First-principles data

compound & space group & method & average volume per atom [Å^3/atom] \\
\hline
AlGa2As3 & I-4m2 & PBE & 23.7 \\